Be2Si2As3P (C2), (11-1) facet, outermost layer SiAs, subsurface BeAs, from the bulk band edges by r²SCAN -> electron affinity 4.21 eV
Sr2Ca(BO3)2 (C2/m), (20-1) facet, outermost layer O, subsurface B, from the bulk band edges by HSE -> electron affinity 0.56 eV
AlGeP (P3m1), (10-11) facet, outermost layer Ge, subsurface Al, from the bulk band edges by r²SCAN -> electron affinity 3.99 eV
Ag2CdSiO4 (I-4), (110) facet, outermost layer half a layer of AgCd, subsurface O, from the bulk band edges by HSE -> electron affinity 4.23 eV
Ba2SrAs4 (Fdd2), (101) facet, outermost layer As, subsurface As and 2 Ba, from the bulk band edges by HSE -> electron affinity 2.37 eV
GeSb4S7 (P21/m), (103) surface, ending in S over S, half a plane of Ge2S2, Sb, Sb, S, Sb and S, from the bulk band edges by HSE -> electron affinity 4.20 eV
BaSrNb4O12 (P4/mmm), (211) surface, ending in half a plane of O over 2 Nb, from the bulk band edges by r²SCAN -> electron affinity 4.84 eV
Cd4BeS5 (I-4), (100) facet, outermost layer S, subsurface Cd and Cd, from the bulk band edges by HSE -> electron affinity 5.17 eV
NiSi64 (P-43m), (111) facet, outermost layer 16 Si, subsurface 16 Si, 16 Si, 16 Si and Ni, from the bulk band edges by HSE -> electron affinity 4.46 eV
digallium tetrabromide (Pnna), (101) facet, outermost layer Ga, subsurface Br, from the bulk band edges by HSE -> electron affinity 2.99 eV
SrLa2RhO6 (P21/c), (10-1) facet, outermost layer O, subsurface O, O and La, from the bulk band edges by HSE -> electron affinity 3.08 eV
Sr5TeSe4 (I4/m), (110) surface, ending in SrSe over SrSe and SrSe, from the bulk band edges by HSE -> electron affinity 2.05 eV